First-principles data

Ge4SSe3 [Pm]
functional: DFT (LDA)
electron effective mass m*: 0.23 m₀

SnSi5Ge6 [P-4m2], +3.38% shear strain between [110] and [001]
functional: GLLB-SC
remark: doubtful
electron effective mass m*: 0.30 m₀